Computed values

triclinic C$_{28}$H$_{24}$N$_{2}$O$_{4}$S$_{4}$ (P-1, no. 2), at 2 GPa
functional: r²SCAN+D3(BJ)
remark: doubtful: two programs disagree under rVV10
ΔV/V$_{0}$: -9.739 %